First-principles data

According to PET-OMat-S (machine-learned potential), Hf2BiSb5 (space group Cm) has a polycrystalline shear modulus in the Voigt-Reuss-Hill approximation of 26.75 GPa, a Hill Young's modulus EH of 71.36 GPa, an ω_max(Γ) of the simulation cell of 163.2 1/cm, a mixing enthalpy with respect to Cmcm HfBi3 and Cmcm HfSb3 of 6.520 meV atom⁻¹, a ν_VRH of 0.334 and a longitudinal sound velocity vl (polycrystalline) of 3.372 km/s.